IrPdO4 (Cmmm, No. 65), +0.75% equibiaxial strain in (001) / DFT-r2SCAN (remark: without LO-TO splitting) / top zone-centre optical mode: 707 cm⁻¹
HfCuGa (Immm, No. 71) / DFT-PBEsol (remark: without LO-TO splitting) / top zone-centre optical mode: 263 cm⁻¹